Formula	Case	Theory	Remark	Core-level Hf 4f7/2 binding-energy shift (relative to the substrate's own line) [eV]
hydroxyl-covered m-HfO2(-111) with terminal OH at 2.3/nm², bridging OH at 2.3/nm² and H2O at 2.3/nm²	surface Hf atom (bonded to 6 O, and to S of the adsorbate; 1.9 Å below the adsorbate-free surface's top heavy atom) beside reacted H2S (split into SH (on Hf) and H (on O)), areal coverage of 0.76 per square nanometer	HSE06 ΔSCF on r2SCAN+rVV10 geometries	its lab check passed, but had no case like this; other products may be lower; less sure for a transition metal in a compound	0.17